Crystal & Symmetry & Functional & Result \\
\hline
Cs$_{2}$CoO$_{3}$ & Cmce & r2SCAN+U & average volume per atom 22 Å^3/atom \\
K2CuBr4 & P4/mmm & r2SCAN+rVV10 & calculated minimum vertical gap between the valence and conduction bands 1.00 eV \\
CsScSnF$_{6}$ & P3 & r2SCAN & d$_{NN}$(Sc–F) 1.95 angstrom; d$_{NN}$(Sn–F) 2.19 angstrom; d$_{NN}$(Cs–F) 2.95 angstrom \\
C11H12Cl4CuN2 & C2/c & r2SCAN+rVV10 & calculated minimum vertical gap between the valence and conduction bands 1.36 eV \\
BaPd$_{3}$F$_{9}$ & C222$_{1}$ & r2SCAN shifted to the HSE06 gap & calculated E$_{onset}$ − E$_{g}$ 0.00 eV; energy at which direct absorption first reaches 10 per micrometre 1.13 eV; optical absorption coefficient for vertical transitions at a wavelength of 589 nm 1.2 per μm; limiting efficiency of a 0.5-micrometre-thick solar cell based on the direct absorption spectrum 25.2 % \\
Zr$_{4}$Rh$_{2}$N & Fd$\bar{3}$m & r2SCAN & intensity reflection coefficient at 450 nm 47 %; intensity reflection coefficient at 550 nm 45 %; intensity reflection coefficient at 633 nm 52 %; intensity reflection coefficient at 650 nm 53 % \\
rhombohedral USc$_3$K$_4$S$_8$ & R$\bar{3}$m & r2SCAN & Bader volume averaged over K sites 20.6 Å³; Bader volume averaged over Sc sites 10.6 Å³; Bader volume averaged over U sites 20.4 Å³; Bader volume averaged over S sites 31.3 Å³ \\
Sn$_{6}$TeSe$_{5}$ & C2/m & r2SCAN+rVV10 & ε$_{2}$ at 3 eV excluding the intraband (Drude) term 19; ε$_{2}$ at 5 eV excluding the intraband (Drude) term 3.8 \\
K$_{3}$OsBr$_{2}$F$_{6}$ & C2/m & r2SCAN & separation of the two highest valence bands in the VBM spin channel 0.00 eV \\
FrAlS2 & C2/c & r2SCAN + SOC & r2SCAN gap with SOC 3.91 eV \\
BaAg$_{4}$Ge$_{2}$ & Cmmm & r2SCAN & electronic density of states at the Fermi level N(E$_{F}$) 0.37 per eV per atom \\
SrHg$_{2}$ & P6/mmm & r2SCAN & Bader volume averaged over Sr sites 20.5 Å³; Bader volume averaged over Hg sites 32.7 Å³ \\
Cr$_{2}$GeO$_{4}$F$_{2}$ & Pnma & r2SCAN+U & density-of-states mass of conduction electrons 4.9 m_0; N$_{c}$ at room temperature 2.7e+20 cm⁻³; energy distance to the next-lowest conduction band with the same spin orientation 0.00 eV; m$_{h}$ 19 m_0; m$_{dh}$* 23 m_0; hole effective density of states (Nv) at room temperature 2.8e+21 cm⁻³ \\
TiCoPt & Cmcm & r2SCAN & plasma frequency ω$_{p}$ 3.71 eV; Fermi-surface rms average of v$_{F}$ 3.74 ×10⁵ m/s; product of resistivity and mean free path 14.5 ×10⁻¹⁶ Ω m²; plasma frequency along the direction where it is lowest 1.94 eV; ħω_p (max) 4.94 eV; resistivity–mean free path product along the best axis 8.18 ×10⁻¹⁶ Ω m² \\
CsCl-type MnHg & Pm-3m & r2SCAN & 3d orbital population per Mn atom (occupied states) 5.6; DOS-weighted average of E − E$_{F}$ over occupied Mn 3d states -3.65 eV; 5d orbital population per Hg atom (occupied states) 9.9; DOS-weighted average of E − E$_{F}$ over occupied Hg 5d states -8.12 eV \\
MgMo$_{6}$Te$_{6}$ & C2/m & r2SCAN+rVV10 & electronic density of states at the Fermi level N(E$_{F}$) 0.16 per eV per atom \\